Calculated properties

Y6Bi2Sb3Te in C2/m by r²SCAN+rVV10 → occupied Sb 5s band center relative to the Fermi level -9.69 eV, number of 5p electrons per antimony atom in filled states 3.9, occupied Sb 5p band center relative to the Fermi level -2.82 eV, number of 5s electrons per tellurium atom in filled states 1.7, occupied Te 5s band center relative to the Fermi level -12.50 eV, number of 5p electrons per tellurium atom in filled states 4.6
AlGaIr2Fe2Zr2 in P-4m2, tetragonal by r²SCAN → number of 4d electrons per zirconium atom in filled states 3.2, occupied Zr 4d band center relative to the Fermi level -2.86 eV, number of 3d electrons per iron atom in filled states 6.8, occupied Fe 3d band center relative to the Fermi level -2.24 eV, number of 5d electrons per iridium atom in filled states 8.0, occupied Ir 5d band center relative to the Fermi level -3.17 eV